First-principles data

At the RPBE level, N at the fcc Rh Σ5 (310)[001] symmetric tilt GB (1 solute atom per 0.91 nm²) (remark: only its sign in r2SCAN was checked against measurements) shows a solute-induced change in the work of separation per solute atom in the Rice-Wang model, solute staying where cleavage leaves it (negative = embrittling) of -1.07 eV.
According to rev-vdW-DF2//r²SCAN+rVV10, the reaction MoCl5 → MoCl4* + Cl* at a full inhibitor layer of trimethoxy(propyl)silane (bound by Si(nPr)(OMe)3 → SiC6H15O3* + ½ H2; 1.9 per nm²) on clean Ru(0001) surface (1.57 nm² supercell) (remark: not checked against measurements; the inhibitors move aside, over an unknown barrier) has a ΔE, separated reactants → adsorbed products of -3.71 eV.